Simulation summary

Y(AsF6)(BF4)2 (P21/m) was studied in r2SCAN, where its rigidity modulus equals 23 GPa and its modulus of elasticity equals 59 GPa.
FeAl10Mo9O30 (P1) was studied in r2SCAN+U, where its rigidity modulus equals 64 GPa and its modulus of elasticity equals 165 GPa.
Within r2SCAN, W2Ni9Pt (I4/mmm) is found to have a rigidity modulus of 111 GPa and a modulus of elasticity of 290 GPa.
Within r2SCAN, LiTcO4 (lithium pertechnetate) (Cmcm) is found to have a rigidity modulus of 22 GPa and a modulus of elasticity of 52 GPa.
La4Ru (I4_1/amd) was studied in r2SCAN, where its rigidity modulus equals 16 GPa and its modulus of elasticity equals 40 GPa.
Within r2SCAN+rVV10, Ca3CdZnAs2S2 (R3m) is found to have a rigidity modulus of 38 GPa and a modulus of elasticity of 94 GPa.
Hf2TiO6 (P2_1/c) was studied in r2SCAN+U, where its rigidity modulus equals 74 GPa and its modulus of elasticity equals 194 GPa.
Within r2SCAN, MoO3 (molybdic anhydride) (P2/c) is found to have a rigidity modulus of 41 GPa and a modulus of elasticity of 88 GPa.
Within r2SCAN+U, Cr2W2O9 (R-3c) is found to have a rigidity modulus of 128 GPa and a modulus of elasticity of 318 GPa.
Pd6InBBi (F-43m) was studied in PBEsol, where its rigidity modulus equals 25 GPa and its modulus of elasticity equals 70 GPa.
Within r2SCAN, Ca3Ni2GeSi3O15 (P-1) is found to have a rigidity modulus of 77 GPa and a modulus of elasticity of 196 GPa.
Li3BiZn2O6 (C2/m) was studied in r2SCAN, where its rigidity modulus equals 56 GPa and its modulus of elasticity equals 144 GPa.